methylated amorphous SiO<sub>2</sub> with 2.8 Si-CH<sub>3</sub>/nm² and 1.4 OH/nm² (model of SiOCH), reaction O-H* + SiH2(NEt2)2 → O-SiH2(NEt2)* + HNEt2 (SiH2(NEt2)2 = bis(diethylamino)silane) at a full inhibitor layer of (dimethylamino)trimethylsilane (bound by SiMe3(NMe2) + H* → SiC3H9* + C2H7N; 0.7 per nm²), 1.45 nm² of surface per supercell by ωB97M-V//r²SCAN+rVV10 (remark: not checked against measurements; one patch of a glass that a learned potential made; the slab may have a lower form) -> reaction energy (from the separated reactants to the separated products) -0.42 eV